DFT results

crystal, case, functional, remark, result
reaction Ru(cod)(CO)3* → Ru(CO)3* + cod* on Ru(0001) precovered with 7.5 O per nm², "1.59 nm² cell, cod: 1,5-cyclooctadiene", r²SCAN+rVV10//rev-vdW-DF2, "the same calculation in rev-vdW-DF2 missed its lab check on clean surfaces' barriers; the barrier may be far too high, as the path may not begin at the reactant's lowest pose; only an estimate, as no saddle converged", apparent activation energy relative to the gas-phase reactant -1.21 eV; difference in gas-referenced transition-state energy between the covered and clean surfaces (covered − clean) 1.36 eV
HCOOH* → CHOH* + O* on acac-precovered Ir(211) (1.6 acac/nm²), "1.82 nm² cell, acac: acetylacetonate", optB88-vdW//rev-vdW-DF2, "the same calculation in rev-vdW-DF2 missed its lab check on clean surfaces' barriers; the layer has a lower arrangement that the search missed; counts from the reactant's rearranged layer; the top may be too high, as its layer is in a higher form than the reactant's; the search may have missed a lower arrangement of the layer; any barrier to entering the layer is left out", apparent activation energy relative to the gas-phase reactant -0.32 eV
CH₃OH* → CH₃O* + H* over Mo(110) carrying 1.1 PhMe/nm², cell cross-section 1.75 nm^2, optB88-vdW//rev-vdW-DF2, the same calculation in rev-vdW-DF2 missed its lab check on clean surfaces' barriers; any barrier to entering the layer is left out, apparent activation energy relative to the gas-phase reactant -0.51 eV
formation of CH₃CH(CH₃)O* and H* from CH₃CH(CH₃)OH* on the Rh(111) slab with Cp preadsorbed at a surface density of 1.9 nm⁻², cell cross-section 1.57 nm^2, r²SCAN+rVV10//rev-vdW-DF2, the same calculation in rev-vdW-DF2 missed its lab check on clean surfaces' barriers; any barrier to entering the layer is left out; the slab's lower magnetic state isn't used, apparent activation energy relative to the gas-phase reactant -0.27 eV